{"compound": "Cd3Zn3S4Se2", "space_group": "P3m1, #156", "method": "revTPSS", "calculated band gap E_g [eV]": 0.84}
{"compound": "ScGa2AlO6", "space_group": "R3", "method": "r²SCAN0", "calculated band gap E_g [eV]": 7.01}
{"compound": "Al3As2Sb", "space_group": "I-4m2, #119", "method": "B3LYP", "calculated band gap E_g [eV]": 2.45}
{"compound": "TiO2(B)", "method": "PBEsol", "calculated band gap E_g [eV]": 2.77, "experiment": "band gap 3.0 eV (TiO2 (B), n-type)"}
{"compound": "SrFeO2", "space_group": "P4/mmm, #123", "system": "+1.6% biaxial strain in the (001) plane", "method": "PBEsol", "calculated band gap E_g [eV]": 0.00}
{"compound": "Pb2SiSe4", "space_group": "P21/c, #14", "system": "-1.5% biaxial strain in the (001) plane", "method": "HSE06@PBE", "calculated band gap E_g [eV]": 1.85}
{"compound": "Al2BP3", "space_group": "P3m1, #156", "system": "on the lattice of Ga2BP3", "method": "rev-vdW-DF2", "calculated band gap E_g [eV]": 1.05}
{"compound": "SiO2", "space_group": "C2/c, #15", "method": "PW91", "calculated band gap E_g [eV]": 5.88, "experiment": "SiO2 (phase not stated): band gap 9.0 eV (indirect)"}
{"compound": "GaAl2Sb3", "space_group": "P3m1, #156", "system": "+2.4% uniaxial strain along [0001], other dimensions held", "method": "GW (G0W0@PBE)", "calculated band gap E_g [eV]": 0.74}
{"compound": "GeSiO4", "space_group": "P21, #4", "system": "+1.5% biaxial strain in the (001) plane", "method": "PBE", "calculated band gap E_g [eV]": 3.95}
{"compound": "rhombohedral LaAlO3", "space_group": "R-3c, #167", "method": "HSE06@PBE", "calculated band gap E_g [eV]": 5.95, "experiment": "band gap 5.6 eV (perovskite)"}
{"compound": "PbZnSSe", "space_group": "P3m1, #156", "system": "on the lattice of PbCdSSe", "method": "HSEsol", "calculated band gap E_g [eV]": 1.54}